Calculations on tetragonal Rb$_2$Sc$_2$Sb$_2$S (No. 139) with r2SCAN+rVV10 yield a resistivity–mean free path product along the worst axis of 110 ×10⁻¹⁶ Ω m².
Calculations on tetragonal Y$_5$Co$_2$Ag (No. 140) with r²SCAN yield a resistivity–mean free path product along the worst axis of 39.5 ×10⁻¹⁶ Ω m² and a degree of spin polarization of the current of 8 %.
Calculations on hexagonal NdPdZn (No. 189) with r²SCAN yield a resistivity–mean free path product along the worst axis of 22.6 ×10⁻¹⁶ Ω m².
Calculations on orthorhombic Ti$_5$NbRh$_6$ (No. 71) with r²SCAN yield a resistivity–mean free path product along the worst axis of 25.1 ×10⁻¹⁶ Ω m².